| Compound | Case | Method | Remark | Dissociation energy D_0 [eV] |
|---|---|---|---|---|
| loss of I⁻ from gaseous WI3⁻ to give WI2 | - | ωB97M-V//ωB97X-D3(BJ) | not checked against measurements | 2.50 |
| gas-phase fragmentation of precursor ion W(CO)(NH3)⁺ to product ion W(NH3)⁺ and neutral CO | - | ωB97M-V//ωB97X-D3(BJ) | not checked against measurements | 1.68 |
| gas-phase reaction CHFBrI⁻ (weakly bound complex) → CFBrI + H⁻ | - | ωB97M-V//ωB97X-D3(BJ) | not checked against measurements | 4.61 |
| the gas-phase dissociation CH2FCF2⁺ → C2HF3 + H⁺ | parent molecule: 1,1,2-trifluoroethyl radical | ωB97M-V//ωB97X-D3(BJ) | not checked against measurements | 7.06 |
| gas-phase dissociation Et2S2⁻ → CH3CH2SSCH2 + CH3⁻ | parent molecule: diethyl disulfide | ωB97M-V//ωB97X-D3(BJ) | not checked against measurements | 3.68 |
| gas-phase dissociation NBr⁻ (in loosely held pieces) → N + Br⁻ | - | ωB97M-V//ωB97X-D3(BJ) | not checked against measurements | 0.13 |
| reaction GaH(OH)2⁺(g) → Ga(OH)2⁺(g) + H(g) | - | ωB97M-V//ωB97X-D3(BJ) | not checked against measurements | 0.60 |
| gas-phase dissociation SiF3(OSiMe3)⁻ → SiF3⁻ + OSiMe3 | - | ωB97M-V//ωB97X-D3(BJ) | not checked against measurements; the ion is at best metastable; a dipole-bound anion wouldn't show in this basis | 3.07 |
| MoCl5(NCO)⁻(g) → MoCl5(g) + NCO⁻(g) | - | ωB97M-V//ωB97X-D3(BJ) | not checked against measurements; far from the other functionals | 2.87 |
| the gas-phase dissociation GeCl2(NCMe)⁺ → GeCl2⁺ + MeCN | NCMe: acetonitrile | ωB97M-V//ωB97X-D3(BJ) | not checked against measurements | 2.18 |
| the gas-phase dissociation IrClBr⁺ → IrCl + Br⁺ | - | ωB97M-V//ωB97X-D3(BJ) | not checked against measurements; includes a large, rough spin-orbit shift; a ground state's spin is unsure | 5.12 |
| reaction MgCl(SH)⁺(g) → Mg(SH)⁺(g) + Cl(g) | - | ωB97M-V//ωB97X-D3(BJ) | not checked against measurements | 2.39 |